Calculated properties

Compound & Space group & Theory & Result \\
\hline
CdNiMgLa & No. 36 & r²SCAN & V$_{zz}$(La) -5.79 ×10²¹ V/m²; η$_{Q}$(La) 0.50; La quadrupolar coupling constant C$_{Q}$ (absolute value) 28.9 MHz; frequency of the uppermost La NQR line 6.03 MHz; V$_{zz}$(Mg) 0.59 ×10²¹ V/m²; η$_{Q}$(Mg) 0.26 \\
Zn$_{4}$Au$_{3}$AgBa$_{2}$ & No. 115 & r²SCAN & V$_{zz}$(Ba) 1.55 ×10²¹ V/m²; η$_{Q}$(Ba) 0.33; Ba quadrupolar coupling constant C$_{Q}$ (absolute value) 8.84 MHz; frequency of the uppermost Ba NQR line 4.50 MHz; V$_{zz}$(Ag) 9.63 ×10²¹ V/m²; η$_{Q}$(Ag) 0.00 \\
Al$_{4}$Rh$_{5}$Mg & No. 123 & r²SCAN & V$_{zz}$(Mg) 0.19 ×10²¹ V/m²; η$_{Q}$(Mg) 0.00; Mg quadrupolar coupling constant C$_{Q}$ (absolute value) 0.909 MHz; frequency of the uppermost Mg NQR line 0.273 MHz \\
ScTi5Ga6 & C2/m & r²SCAN & V$_{zz}$(Sc) 0.78 ×10²¹ V/m²; η$_{Q}$(Sc) 0.03; Sc quadrupolar coupling constant C$_{Q}$ (absolute value) 4.16 MHz; frequency of the uppermost Sc NQR line 0.892 MHz \\
InRh$_{4}$TiMg$_{2}$ & No. 123 & r²SCAN & V$_{zz}$(In) 0.96 ×10²¹ V/m²; η$_{Q}$(In) 0.00; In quadrupolar coupling constant C$_{Q}$ (absolute value) 17.9 MHz; frequency of the uppermost In NQR line 2.99 MHz \\
brownmillerite Mn$_{2}$Sr$_{2}$O$_{5}$ & No. 46 & r2SCAN+U & V$_{zz}$(Sr) -5.33 ×10²¹ V/m²; η$_{Q}$(Sr) 0.12; Sr quadrupolar coupling constant C$_{Q}$ (absolute value) 39.3 MHz; frequency of the uppermost Sr NQR line 6.54 MHz \\
SnSc$_{2}$YC & No. 123 & r²SCAN & V$_{zz}$(Y) -20.6 ×10²¹ V/m²; η$_{Q}$(Y) 0.00; V$_{zz}$(Sc) -11.7 ×10²¹ V/m²; η$_{Q}$(Sc) 0.01; Sc quadrupolar coupling constant C$_{Q}$ (absolute value) 62.1 MHz; frequency of the uppermost Sc NQR line 13.3 MHz \\
Rh$_{3}$SrSi$_{2}$ & No. 191 & r²SCAN & V$_{zz}$(Si) -2.75 ×10²¹ V/m²; η$_{Q}$(Si) 0.00 \\